Computed values

1. AsS5F (P1): r2SCAN+rVV10 (remark: without LO-TO splitting) highest Γ-point phonon frequency 554 1/cm
2. Be2(BO3)(OH) (Pbca): DFT (r2SCAN) (remark: without LO-TO splitting) highest Γ-point phonon frequency 3600 1/cm
3. K2LiVO4 (C2/m): DFT (r2SCAN) (remark: without LO-TO splitting) highest Γ-point phonon frequency 882 1/cm
4. ordered SnSe0.5S1.5 (Cm): r2SCAN+rVV10 (remark: without LO-TO splitting) highest Γ-point phonon frequency 331 1/cm